A sheet of Bi2O2ClBr (-2% biaxial strain in its plane) was studied in DFT (r2SCAN) (remark: without LO-TO splitting), where its highest optical phonon frequency at Γ equals 556 cm⁻¹.
Within PET-OMat-S (machine-learned potential), Mo2Co5NiAl4 in I4/mmm (remark: without LO-TO splitting) is found to have a highest optical phonon frequency at Γ of 397 cm⁻¹.
Zr2PdNiSi4 in Pm was studied in PET-OMat-S (machine-learned potential) (remark: without LO-TO splitting), where its highest optical phonon frequency at Γ equals 355 cm⁻¹.
Mn4CuC2As in P-6m2 was studied in hybrid DFT (HSE06) (remark: doubtful; without LO-TO splitting), where its highest optical phonon frequency at Γ equals 514 cm⁻¹.
NiAu5Ag2 in I4/mmm was studied in DFT (PBEsol) (remark: without LO-TO splitting), where its highest optical phonon frequency at Γ equals 172 cm⁻¹.
CdZnPbO4 in P2/m was studied in MACE-MPA-0 (machine-learned potential) (remark: without LO-TO splitting), where its highest optical phonon frequency at Γ equals 576 cm⁻¹.
SnMnS3 in P21/m was studied in PET-OMat-S (machine-learned potential) (remark: without LO-TO splitting), where its highest optical phonon frequency at Γ equals 324 cm⁻¹.
Within DFT (PBEsol), Fe5Zn in Cmmm (remark: without LO-TO splitting) is found to have a highest optical phonon frequency at Γ of 326 cm⁻¹.
Zn3N2 (trizinc dinitride) in Fmmm was studied in DFT (PBEsol) (remark: doubtful: it relaxed to a cell whose proportions differ from the given one's by over 8%; without LO-TO splitting), where its highest optical phonon frequency at Γ equals 668 cm⁻¹.
Within PET-OMAD-S (machine-learned potential), Ti3Ru4Ge4 in Immm (remark: without LO-TO splitting) is found to have a highest optical phonon frequency at Γ of 336 cm⁻¹.
Ag3Zn in Pm-3m was studied in DFT (PBEsol) (remark: without LO-TO splitting), where its highest optical phonon frequency at Γ equals 179 cm⁻¹.
monoclinic CBr4 in C2/c (at 2 GPa) was studied in r2SCAN+D3(BJ) (remark: without LO-TO splitting), where its highest optical phonon frequency at Γ equals 660 cm⁻¹.
Within PET-OMAD-S (machine-learned potential), In2GaAl2As5 in I-4m2 (remark: without LO-TO splitting) is found to have a highest optical phonon frequency at Γ of 363 cm⁻¹.
Within DFT (PBEsol), Sc3HfAg4 in P4/mmm (remark: without LO-TO splitting) is found to have a highest optical phonon frequency at Γ of 216 cm⁻¹.
Within PET-OMat-S (machine-learned potential), Fe5Ni7 in C2/m (remark: without LO-TO splitting) is found to have a highest optical phonon frequency at Γ of 287 cm⁻¹.
Rb2HgF6 in Fm-3m was studied in PET-MAD-S 1.6 (machine-learned potential) (remark: without LO-TO splitting), where its highest optical phonon frequency at Γ equals 463 cm⁻¹.